PBE0-1/3 gives GeB2ZrS3O3 (P1) a calculated smallest direct gap of 4.575 eV, a shear modulus (Hill average) of 20.70 GPa, a Young's modulus (Hill average) of 54.14 GPa, a Poisson's ratio (Hill average) of 0.308, a longitudinal speed of sound in a polycrystal of 4.882 km/s and a transverse speed of sound in a polycrystal of 2.572 km/s.
AM05 predicts that Cr4N (Cmmm, orthorhombic) (5 GPa) has a volume of 10.0 Å³ per atom.